First-principles data

Q: What does r2SCAN on HSE06 geometries give for a complex of a substitutional La impurity at the Al site and an O vacancy (LaAl–VO) in corundum (alumina) (defect charge -1, electron spin 1/2, point symmetry ~C1)?
A: The sum of Al atomic spin populations is 0.41 electrons, the sum of La atomic spin populations is 0.35 electrons and the sum of O atomic spin populations is 0.24 electrons.

Q: What does DD-PBE0 on HSE06 geometries give for a substitutional Pd impurity at the Al site (PdAl) in wurtzite aluminum nitride [No. 186] (defect charge +1, total spin 1, approximate point group C3v)?
A: The sum of Al atomic spin populations is 0.07 electrons, the sum of N atomic spin populations is 1.14 electrons and the sum of Pd atomic spin populations is 0.79 electrons.